Simulation summary

Compound  Symmetry  System  Functional  Density of states within about 0.4 eV of the Fermi energy [states/eV per atom]
orthorhombic TaW3Se8  #25  neutral vacancy on the Se sublattice (site 3 of 4), 24-atom simulation cell  GFN1-xTB (tight binding)  0.130